Task: estimate the DFT-HSE06 result for a pair made of a substitutional Sr impurity at the Hf site and a substitutional W impurity at the Hf site in HZO [No. 7] (polar orthorhombic phase, Hf and Zr in alternate (001) planes, charge -2, spin 1, about C1 symmetry, nucleus: O with 2 Zr at 2.08 to 2.35 Å, 1 W at 2.12 Å and 1 Hf at 2.21 Å, 2.12 Å from the atom with the most spin).
Answer: smallest-magnitude principal value of the ¹⁷O hyperfine tensor 0.30 MHz, principal component of A(¹⁷O) with the second-largest magnitude -3.19 MHz, oxygen-17 hyperfine interaction tensor eigenvalue farthest from zero 5.38 MHz and A_iso^core(¹⁷O) 0.84 MHz

Q: What does LAK ΔSCF on r²SCAN geometries give for an O atom (neighbours Zn at 1.77 Å (which has 2 O), Zn at 1.91 Å (4 O), Zn at 1.92 Å (4 O); 3.07 Å from the defect) at an O vacancy (charge +2; the missing O was bonded to 1 Ga and 2 Zn; nearest metals Ga at 1.8 Å, Zn at 2.1 Å, Zn at 2.5 Å, Zn at 3.2 Å and Zn at 3.6 Å) in amorphous Ga-Zn oxide (Ga:Zn = 1:5) (remark: not checked against measurements; a learned potential made the glass; without the cell's charged background, about 0.2 eV higher per unit of positive charge)?
A: The O 1s core-level binding energy shift relative to the O average in the defect-free film is -0.20 eV.

Task: estimate the HSE06 on r²SCAN geometries result for a Ga atom (bonded to 4 O; 3.51 Å from the defect) at an O vacancy (charge 0; the missing O was bonded to 2 In and 2 Zn; nearest metals Zn at 1.6 Å, Zn at 1.7 Å, In at 2.0 Å, In at 2.3 Å and Ga at 3.3 Å) in amorphous In-Ga-Zn-O (In:Ga:Zn = 5:1:3) (remark: such values missed their lab check; a learned potential made the glass; the structure isn't a minimum in HSE06).
Answer: ⁷¹Ga C_Q -9.0 MHz

Task: estimate the RPBE result for Si-for-Mo substitution at the (114)[1-10] symmetric tilt grain boundary in MoSi2 with the C11b structure (a single antisite in a boundary cell of area 0.81 nm²) (remark: not checked against measurements).
Answer: energy of the solute at its most stable segregation site minus that on a substitutional site in bulk MoSi2 -2.14 eV

Task: estimate the LAK with a full core hole on r²SCAN geometries result for an O atom (neighbours Ga at 1.86 Å (which has 4 O), Ga at 1.89 Å (5 O), Zn at 2.04 Å (4 O)) in amorphous Ga-Zn oxide (Ga:Zn = 5:1) (defect-free, quenched sample 2, 1 eV broadening, energy scale calibrated to ZnO's measured peak) (remark: not checked against measurements; a learned potential made the glass).
Answer: O K-edge absorption cross section at the 1st of 2 peaks 1.20 Mb and O K-edge absorption cross section at the 2nd of 2 peaks 0.57 Mb

Q: What does HSE06-D3//r²SCAN+rVV10 give for HCOOH on chlorinated monoclinic HfO2(-111) with 2.3 terminal and 6.9 bridging Cl per nm² (non-dissociative adsorption, θ = 0.76 nm⁻²) (remark: not checked against measurements)?
A: The ΔE_ads (negative means binding) is -0.46 eV.

Task: estimate the HSE06 on r²SCAN geometries result for a Zn atom (neighbours O at 1.95, 1.96 and 1.97 Å; nearest metal Zn at 2.79 Å; 2.14 Å from the defect) at an O vacancy with one H 3.8 Å away (charge 0; as H on metal; the missing O was bonded to 1 In and 2 Zn; the metals nearest to the vacant site are Zn at 1.8 Å, In at 1.9 Å, Zn at 2.1 Å, Zn at 2.5 Å and Zn at 3.2 Å) in amorphous InGaZnO4 of low density (5.24 g/cm³) (remark: a learned potential made the glass; this form is never the stable one in HSE06).
Answer: s contribution to the local spin moment in the PAW sphere 0.008 electrons, p-orbital spin population in the atom's PAW sphere 0.017 electrons and d contribution to the atomic spin moment inside the PAW sphere 0.010 electrons

Task: estimate the DFT-r2SCAN result for silica [No. 136] (rutile-type, pulled along [100] with all other stress components at zero) (remark: past the first instability in r2SCAN).
Answer: volume change at 12.5% tensile strain 7.1 %, volume change at 15% tensile strain 9.1 %, volume change at 17.5% tensile strain 11.1 %, volume change at 20% tensile strain 13.3 %, volume change at 22.5% tensile strain 15.6 % and volume change at 25% tensile strain 18.1 %

Task: estimate the DFT-PBEsol result for a substitutional Co impurity at the Si site in zinc-blende GeSi (modeled as ordered, uncharged defect, 1 unpaired e⁻) (remark: rough, as its electronic state depends on the k-points).
Answer: smallest eigenvalue of the on-site force-constant matrix of Co 12.1 eV/Å², intermediate principal on-site spring constant k_mid of cobalt 12.1 eV/Å² and Co self-force constant along the stiffest principal axis 14.1 eV/Å²

Task: estimate the r²SCAN ΔSCF on r²SCAN+rVV10 geometries result for a surface Mo atom (bonded to 10 Mo, and to 2 O of the adsorbate; 0.1 Å above the adsorbate-free surface's top heavy atom) beside reacted SO2 (split into 2 × O (on Mo) and S (on Mo)) on bare Mo(110) (coverage 0.89 per nm²) (remark: other products may be lower).
Answer: Mo 3d5/2 binding energy (referenced to the Fermi level, calibrated to one measured line) 228.16 eV, Mo 3d5/2 CLS relative to the substrate component 0.27 eV, initial-state contribution to the substrate-referenced molybdenum 3d5/2 binding-energy shift 0.40 eV and Mo 3d5/2 XPS shift due to final-state effects, measured from the substrate's own peak -0.13 eV

Task: estimate the DFT-r2SCAN result for Sr-substituted Pbca ZrO2 (antipolar orthorhombic), Sr/(all cations) = 6.25%, compensating O vacancy site fraction = 3.12% (Zr30Sr2O62 SQS supercell, one configuration, matched to the polar phase's (001) plane at -2% biaxial strain, own lowest-energy orientation) (remark: not checked against measurements).
Answer: pseudocubic short-axis length 4.977 angstrom, intermediate-length cell edge in the pseudocubic setting 5.203 angstrom and largest of the three pseudocubic cell lengths 5.299 angstrom

Task: estimate the PBEsol ΔSCF on r²SCAN+rVV10 geometries result for a C atom (bonded to H and 2 C; C-C 1.38 to 1.41 Å) of intact adsorbed Pt(MeCp)Me3 on clean GaAs(110) slab (at a coverage of 0.74/nm²) (remark: not checked against measurements; partly dissociated, with a bond stretched by over 18%).
Answer: core-level C 1s binding-energy shift (relative to C bonded to H, 2 C and Pt in gaseous Pt(MeCp)Me3, 1.43, 1.43 and 2.33 Å from its heavy neighbours) -1.22 eV